Simulation summary

r²SCAN predicts that Zn incorporated on the Ga sublattice complexed with Sn incorporated on the In sublattice in CuAu-type In0.5Ga0.5As (0 charge state, (001) monolayer superlattice of In and Ga planes approximating the largely random alloy) has a net Bader charge of one arsenic atom located 4.3 Å from the centre of the defect of -0.70 e, a net Bader charge of one arsenic atom located 4.5 Å from the centre of the defect of -0.68 e, a q_Bader(Ga) averaged over 2 atoms 5.5 Å from the defect center of 0.68 e, a net Bader charge of one indium atom located 5.5 Å from the centre of the defect of 0.70 e and a net Bader charge of one indium atom located 6.2 Å from the centre of the defect of 0.71 e.